Simulation summary

Compound & Symmetry & Case & Theory & Remark & Work function Φ [eV] \\
\hline
MoRu₇(112̄0) surface & P6̄m2 & 4.1 Å thick layer & r²SCAN+SOC & - & 4.32 \\
Rh₄Cu(110) surface & I4/m & 4.2 Å thick layer & rev-vdW-DF2 & - & 4.98 \\
CeRuSn(001) surface & C2/m & 19.2 Å thick layer & r2SCAN & - & 4.13 \\
YHfP₂ & - & (112̄0) surface slab, about 8 Å thick, orientation given in the ordered crystal's axes, with lutetium in place of the outermost yttrium & PBEsol & - & 3.94 \\
Sc₂NO(001) surface & C2/c & 11.1 Å thick layer & PBEsol & doubtful: the cell isn't fully relaxed & 1.63 \\
Ti2Co2Pd & P4/mbm & (101) surface, 7.9 Å film & HSE06 & - & 3.87 \\
LaNi4Si2 & I4/mcm & (101) surface, 7.7 Å film & r2SCAN & - & 3.55 \\
AgCuNiSn(010) surface & Ama2 & 4.5 Å thick layer & r2SCAN & - & 4.50 \\
ZrSb(010) surface & Cmcm & 5.2 Å thick layer & mTASK & - & 4.22 \\
Fe₄Pt₄Ni(100) surface & I4/mmm & 8.1 Å thick layer & PBEsol & - & 4.88 \\
Ir₂Rh(100) surface & I4/mmm & 6.7 Å thick layer & PBEsol & - & 4.79 \\
MgGeO₃ & - & (110) surface slab, thickness ≈ 8 Å, Se substituted for the outermost O & PBEsol & doubtful & 4.86 \\
Hf₂N(010) surface & Pnnm & 8.2 Å thick layer & r²SCAN+D3(BJ)+SOC & - & 3.66 \\
La₃Bi₂Te(112̄0) surface & P3̄m1 & 6.9 Å thick layer & r2SCAN & - & 3.16 \\
TiMnS₄ & P2/m & freestanding sheet, thickness of 2 layers & BEEF-vdW & - & 6.06 \\
PdPtGe & I-4m2 & (100) surface, 6.0 Å film & HSE06 & doubtful: the k-mesh, or the interpolation on it, may be too coarse & 4.71 \\
Mg₃La₂Zn₃(112̄0) surface & R3m & 12.5 Å thick layer & HSE06 & - & 3.44 \\
Sc₃GeS₂(112̄0) surface & P3̄m1 & 7.4 Å thick layer & SG4 & - & 3.57 \\
Y₂Cu₂O₅(100) surface & C2/m & 17.2 Å thick layer & LDA & - & 5.41 \\
Mg₃PdAu(110) surface & Cmcm & 9.0 Å thick layer & TM & - & 3.84 \\
CeOsSi₃(100) surface & I4mm & 8.3 Å thick layer & PBEsol & - & 4.26 \\
Au₂AgInSb(112̄0) surface & P3m1 & 6.4 Å thick layer & r2SCAN & - & 4.56 \\
NbMoN2 & P63/mmc & (11-20) surface, 7.2 Å film & LDA & - & 3.85 \\
Zr2PdAl & P4/mmm & (110) surface, 8.5 Å film & HSE12s & - & 3.79 \\
YRu₂Ge₂(100) surface & I4/mmm & 4.2 Å thick layer & BEEF-vdW & - & 4.57 \\
NbWS₃Se & - & Bi replacing Se in a sheet, 1 of 6 replaced & r²SCAN-L & doubtful & 5.78 \\
La₆CuSe₅(010) surface & C2/m & 12.7 Å thick layer & HSEsol & - & 2.62 \\
LaHf₂Ir₂(100) surface & I4/mmm & 6.7 Å thick layer & r²SCAN+SOC & - & 3.74 \\
Ba₅As₂(001) surface & C2/c & 8.6 Å thick layer & PBEsol & - & 2.49 \\
Sc₂Cu₂Zn(100) surface & P4/mbm & 7.0 Å thick layer & r2SCAN & - & 3.50 \\
MgSc₃Ir₂(110) surface & P4/mmm & 4.4 Å thick layer & r²SCAN+SOC & - & 3.57 \\
Cu8P & I4/mmm & (100) surface, 3.8 Å film & r²SCAN+D3(BJ) & doubtful & 4.19 \\